DFT results

LAK on r2SCAN geometries run on a-InGaZnO₄ (cooling rate 3 K/ps), O atom (bonded to 1 In, 2 Ga and 1 Zn; 3.54 Å from the defect) at interstitial H (charge -1; as H on metal; nearest metals Zn at 1.8 Å, In at 1.9 Å, Zn at 2.5 Å, In at 3.4 Å and Zn at 3.5 Å) (remark: such values missed their lab check; a learned potential made the glass; usually not the lowest form at this charge; includes a lasting rearrangement of the glass) finished: oxygen-17 quadrupolar coupling C_Q = -1.55 MHz